PbNi2Br6 (P-31m, No. 162) / rVV10 / lowest zone-center optical phonon frequency (negative if imaginary) 22.78 cm-1
C18H12CuS12 (P-1, No. 2), (010) plane strained biaxially by +1.5%, remaining dimensions unchanged / PBEsol+D3(BJ) / N(E) within ~0.4 eV of EF 0.145 states/eV per atom
CoPt4Zn (P4/mmm, No. 123) / PET-OMat-S (machine-learned potential) / lowest zone-center optical phonon frequency (negative if imaginary) 56.20 cm-1
YCoF5 (C2/c, No. 15) / PET-OMat-S (machine-learned potential) (remark: without LO-TO splitting) / top zone-centre optical mode 523 cm-1
carbon disulfide (P42/mnm, No. 136) / optPBE-vdW (remark: doubtful) / electron effective mass 1.64 m0
IrCo4 (C2/m, No. 12), ε_[100] = -2.4%, uniaxial / r2SCAN / N(E) within ~0.2 eV of EF 0.939 states/eV per atom / spin polarization near EF -58.40 % / maximum spin magnetic moment on a single atom 1.891 Bohr magnetons
TaNbAl6 (Cmmm) / r2SCAN / atomic volume 15.7 Å3/atom
CdPbAs2 (Amm2, No. 38) / r2SCAN / crystal density 6.455 g/cm3 / avg. NN distance rNN 2.662 Å / cell length a 8.846 Å / cell parameter along the b axis 8.785 Å / c lattice constant 12.43 Å / average Pb-site bond length (4 nearest neighbors) 2.756 Å
Ni5Cu4In2Sb (P3m1, No. 156) / PBEsol / N(E) within ~0.4 eV of EF 0.650 states/eV per atom
AuSbO2 (R-3m, No. 166), -3% (0001) biaxial strain / HSE06 / atomic volume 16.6 Å3/atom
Sr4Sn3O10 (I4/mmm), +2.4% biaxial strain in the (100) plane / HSE06 / calculated E_gap 3.15 eV
ScGaAl2O6 (P-3m1, No. 164) / PBE0 / calculated smallest direct gap 5.896 eV
Rh2Au (P-3m1) / r2SCAN / bulk elastic modulus 222 GPa
Mg2ZrPbO6 (R3), +3% biaxial strain in the (0001) plane / PBEsol / electron effective mass 0.47 m0
CBTS (I222, No. 23) / PBEsol / calculated smallest direct gap 0.728 eV; vs experiment: BaCu2SnS4 (trigonal, P31): band gap = 1.88 eV
MnFe8Ni3 (Pmmm, No. 47), at 10 GPa / r2SCAN / distance from Ni to its farthest first-shell neighbor 2.451 Å / ΔV/V -4.819 %